Simulation summary

SCAN0 gives Ir₄As₄TeSe₃ [R3, no. 146] (remark: doubtful: it includes the strain energy of another functional's geometry) an E_mix (ref. IrAsTe and IrAsSe, both P213) of 23.34 meV atom⁻¹.